## Al2O3 with a crystalline MoWN2 metal gate, with 2 interfacial O atoms per nm²
r2SCAN results
remark: a learned potential made the glass
work function Φ of the detached electrode: 4.908 eV
unrelaxed interfacial separation energy per unit area: 2.937 J/m²

## HfO2 with a crystalline Ta3ZrN4 metal gate
r2SCAN results
remark: a learned potential made the glass
work function Φ of the detached electrode: 4.631 eV
unrelaxed interfacial separation energy per unit area: 1.248 J/m²

## HfO2 with a Ru3Ga metal gate
r2SCAN results
remark: a learned potential made the glass
work function Φ of the detached electrode: 4.478 eV
unrelaxed interfacial separation energy per unit area: 1.414 J/m²

## ZrO2 with a crystalline Ir3Hf metal gate, with 4.5 interfacial O atoms per nm²
r2SCAN results
remark: a learned potential made the glass
work function Φ of the detached electrode: 5.032 eV
unrelaxed interfacial separation energy per unit area: 4.028 J/m²

## Al2O3 with a largely disordered CdZr metal gate, with 7 interfacial O atoms per nm²
r2SCAN results
remark: a learned potential made the glass
work function Φ of the detached electrode: 4.042 eV

## ZrO2 with a crystalline Ta3HfC4 metal gate, with 4.5 interfacial O atoms per nm²
r2SCAN results
remark: a learned potential made the glass
work function Φ of the detached electrode: 5.151 eV

## crystalline Nb3TiN4 on amorphous HfSiO4 with 2 O/nm² between them
r2SCAN results
remark: a learned potential made the glass
work function Φ of the detached electrode: 4.856 eV
unrelaxed interfacial separation energy per unit area: 2.354 J/m²

## HfO2 with an AgCu metal gate
r2SCAN results
remark: a learned potential made the glass
work function Φ of the detached electrode: 4.101 eV
unrelaxed interfacial separation energy per unit area: 0.766 J/m²

## Al2O3 with a largely disordered IrMg metal gate, with 4.5 interfacial O atoms per nm²
r2SCAN results
remark: a learned potential made the glass
work function Φ of the detached electrode: 3.804 eV

## ZrO2 with a crystalline Mo3WC4 metal gate, with 7 interfacial O atoms per nm²
r2SCAN results
remark: a learned potential made the glass
work function Φ of the detached electrode: 5.914 eV

## HfO2 with a Fe3Cr metal gate
r2SCAN results
remark: a learned potential made the glass
work function Φ of the detached electrode: 4.098 eV
unrelaxed interfacial separation energy per unit area: 2.245 J/m²

## crystalline Hf3TiC4 on amorphous ZrO2 with 7 O/nm² between them
r2SCAN results
remark: a learned potential made the glass
work function Φ of the detached electrode: 5.488 eV